Simulation summary

According to PBEsol+D3, the zinc blende BAs (110) surface (slab thickness = 10.1 Å) has an E_vac − E_VBM of 5.0 eV. According to optB88-vdW, the rhombohedral BaHfSbBi (11-20) surface in R3m (slab thickness = 4.4 Å) has an E_vac − E_VBM of 4.2 eV. According to BLYP, the scheelite-type AgReO4 (001) surface (slab thickness = 14.5 Å) has an E_vac − E_VBM of 7.3 eV. According to r²SCAN+rVV10, the corundum-type In2O3 (0001) surface in R-3c (slab thickness = 7.4 Å) has an E_vac − E_VBM of 6.9 eV. In experiments on In2O3 (Ia-3), the ionisation energy is 8.15 eV. According to DFT-r2SCAN, a 2D sheet of 2H-WTe2 (1-layer-thick film) has an E_vac − E_VBM of 4.8 eV. At the HSE06@PBE level, a 2D sheet of HgGeBrCl5 (remark: doubtful) shows an E_vac − E_VBM of 8.0 eV. At the r²SCAN+D3(BJ) level, a 2D sheet of monoclinic ordered GaTe0.5Se0.5 in Cm (2L) (remark: doubtful) shows an E_vac − E_VBM of 5.6 eV. At the PW91 level, the tetragonal K4IrO4 (100) surface in I4/m (slab thickness = 7.8 Å) shows an E_vac − E_VBM of 1.3 eV.